Simulation summary

[r2SCAN meta-GGA] Fe2B7 (space group Pbam), (100) surface, ending in FeB3 over 2 B: surface formation energy = 3.45 J m⁻²